Computed values

At the rigid-ion Morse (force field) level, Ba3Ti2SnO9 (#25) (uniaxial strain ε = -0.8% along [100]) (remark: doubtful) shows an E_strain of 0.451 meV/atom and a uniaxial stress (+ tensile, − compressive) of -1.359 GPa.

According to GGA-PBEsol, GaNbO4 (#12) (ε_biax = +1.5% in the (010) plane) has an E_strain of 4.768 meV/atom and an average in-plane normal stress (+ tensile, − compressive) of 4.228 GPa.